surface reaction CH$_2$OH_ads → HCHO_ads + H_ads on single-crystal Ru(10-15) / RPBE//rev-vdW-DF2 (remark: not checked against measurements) / ΔE$_{rxn}$ (species adsorbed separately) -0.50 eV
elementary step BH* → B* + H* on Cl/Mo(110) (Cl precoverage 8.9 nm⁻²), 1.12 nm² surface supercell / optB88-vdW//rev-vdW-DF2 (remark: not checked against measurements; the surface itself rearranges; the layer rearranges into a higher form than its reference, and a lower one may exist; an adsorbed atom has sunk below the surface) / ΔE$_{rxn}$ (species adsorbed separately) 0.28 eV
amorphous Al$_2$O$_3$ film surface with an areal OH density of 7.2/nm², reaction triazole → C2H2N3* + H* (by N-H scission; triazole = 1,2,4-triazole), 1.11 nm² surface unit cell / optB88-vdW//r2SCAN+rVV10 (remark: not checked against measurements; one patch of a glass that a learned potential made; other bonds change too; the slab has a lower form) / E(adsorbed products) − E(separated reactants) -1.06 eV
CH$_2$NCH$_2$* dissociation to CH$_2$NCH* + H* on the NiSi(111) surface exposing both Ni and Si / RPBE//rev-vdW-DF2 (remark: not checked against measurements) / ΔE$_{rxn}$ (species adsorbed separately) 0.25 eV
amorphous SiO$_2$ film surface with an areal OH density of 4.1/nm², reaction O-H* + AlMe2(OiPr) → O-AlMe(OiPr)* + CH4 (AlMe2(OiPr) = isopropoxodimethylaluminium) at a full inhibitor layer of (dimethylamino)trimethylsilane (bound by SiMe3(NMe2) + H* → SiC3H9* + C2H7N; 2.8 per nm²), less one molecule per cell,, 1.45 nm² surface unit cell / ωB97M-V//r2SCAN+rVV10 (remark: not checked against measurements; one patch of a glass that a learned potential made; the slab has a lower form) / E(adsorbed products) − E(separated reactants) -2.14 eV
MoI_ads + H_ads -> Mo_ads + HI_ads on t-MoSi$_2$(112) (Si-terminated) / optB88-vdW//rev-vdW-DF2 (remark: this method puts whole depositions too far uphill) / ΔE$_{rxn}$ (species adsorbed separately) 2.55 eV
reaction Ta(NH3)Cp(CO)* → Ta(NH2)Cp(CO)* + H* on N-terminated ε-TaN(10-11) / optB88-vdW//rev-vdW-DF2 (remark: this method puts whole depositions too far uphill) / ΔE$_{rxn}$ (species adsorbed separately) -1.67 eV
reaction of adsorbed hfac with adsorbed H$_2$O to give adsorbed Hhfac and adsorbed OH on Cu(111), Hhfac: hexafluoroacetylacetone (enol), hfac: hexafluoroacetylacetonate / RPBE//rev-vdW-DF2 (remark: not checked against measurements) / ΔE$_{rxn}$ (species adsorbed separately) -0.07 eV
surface reaction AlH₃Cl(ads) + IrCl₂(ads) → AlH₂Cl(ads) + IrHCl₂(ads) on Ir(111) / optB88-vdW//rev-vdW-DF2 (remark: this method puts whole depositions too far uphill; a bond is so stretched that an adsorbate may be little more than its pieces) / ΔE$_{rxn}$ (species adsorbed separately) -0.09 eV
amorphous MoO$_3$ with 4.1 × 10¹⁴ OH/cm² (model of Mo native oxide), reaction HfCp2Cl2 → Hf(C5H5)2Cl* + Cl* (HfCp2Cl2 = dichlorobis(cyclopentadienyl)hafnium), 1.46 nm² surface unit cell / r2SCAN+rVV10 (remark: not checked against measurements; one patch of a glass that a learned potential made) / E(adsorbed products) − E(separated reactants) -1.29 eV
Si(100)-(2×1), with one F on each dimer atom, etch step (*Si)2(*SiF)Si• + BCl3(g) → (*Si)2(*SiF)SiCl + BCl2(g) (the dangling bond taking Cl from BCl3), 1.18 nm² cell / rev-vdW-DF2//r2SCAN+rVV10 (remark: not checked against measurements) / energy change of reaction, separated reactants to products after desorption 0.96 eV
amorphous HfO$_2$ film surface with an areal OH density of 6.7/nm², reaction O-[C5H13O2Si]* + HfCp(NMe2)3 → O-Hf(C5H5)(NMe2)2* + [C5H13O2Si]NMe2* (HfCp(NMe2)3 = (cyclopentadienyl)tris(dimethylamido)hafnium) at a full inhibitor layer of trimethoxy(propyl)silane (bound by Si(nPr)(OMe)3 + H* → SiC5H13O2* + CH4O; 2.5 per nm²), less one molecule per cell,, 1.19 nm² surface unit cell / HSE06-D3(BJ)//r2SCAN+rVV10 (remark: not checked against measurements; one patch of a glass that a learned potential made; other bonds change too) / E(adsorbed products) − E(separated reactants) -0.17 eV
dissociation Al(C$_2$H$_5$)$_2$(acac)* → Al(C$_2$H$_5$)$_2$* + acac* on the Al/Rh-terminated RhAl(110) surface, acac: acetylacetonate / r2SCAN+rVV10//rev-vdW-DF2 (remark: this method puts whole depositions too far uphill) / ΔE$_{rxn}$ (species adsorbed separately) 0.73 eV
the reaction SiHBr2* → SiBr2* + H* on Si-terminated C54-TiSi2(111) / r2SCAN+rVV10//rev-vdW-DF2 (remark: not checked against measurements) / ΔE$_{rxn}$ (species adsorbed separately) -0.14 eV
*Ru(C$_2$H$_5$)F$_4$ → *Ru(C$_2$H$_4$)F$_4$ + *H on RuAl(100) (Al-terminated) / RPBE//rev-vdW-DF2 (remark: this method puts whole depositions too far uphill) / ΔE$_{rxn}$ (species adsorbed separately) 0.13 eV
surface reaction C$_2$H$_2$_ads → CHC_ads + H_ads on single-crystal Ni(111) / rev-vdW-DF2 (remark: not checked against measurements) / ΔE$_{rxn}$ (species adsorbed separately) 0.31 eV
amorphous hydrogenated silicon carbonitride (a-SiCN:H) containing 39 at.% hydrogen (Si$_{36}$N$_{22}$C$_{28}$H$_{54}$ model), reaction Si-H + NH3 → Si-NH2 + H2 of one molecule with one Si-H bond, attack at Si bearing 2 H and 2 C, leaving H attached to 1 Si, one 1.49 Å bond chosen as representative / rev-vdW-DF2 on r2SCAN+rVV10 geometries (remark: the same calculation in r2SCAN+rVV10 missed its lab check on reaction energies; the glass is a bond-switching model; includes a lasting rearrangement of the glass) / reaction energy (relative to the gas-phase molecule and pristine glass, by-product in the gas phase, negative if exothermic) -0.35 eV
Langmuir–Hinshelwood step WCl$_6$* + AlH$_2$* → WCl$_5$* + AlH$_2$Cl* on W(110) / r2SCAN+rVV10//rev-vdW-DF2 (remark: this method puts whole depositions too far uphill) / ΔE$_{rxn}$ (species adsorbed separately) -4.16 eV
reaction AlH2(iPr-amd)* → AlH(iPr-amd)* + H* on Al-terminated θ-CuAl2(001), iPr-amd: N,N'-diisopropylacetamidinate / RPBE//rev-vdW-DF2 (remark: this method puts whole depositions too far uphill) / ΔE$_{rxn}$ (species adsorbed separately) 0.12 eV
decomposition of adsorbed CH$_2$C(C)O to adsorbed CH$_2$CO and adsorbed atomic carbon on the Rh(111) surface / optB88-vdW//rev-vdW-DF2 (remark: not checked against measurements) / ΔE$_{rxn}$ (species adsorbed separately) -0.27 eV